Task: estimate the rev-vdW-DF2 result for the CH3C(C)CHC(C)CH2/Ru(10-15) adsorption system.
Answer: net Bader charge of the adsorbate -1.24 e, work-function difference between the surface with and without the adsorbate, one adsorbate per 1.35 nm² -0.51 eV and top harmonic vibrational frequency of the adsorbed species 3061 cm⁻¹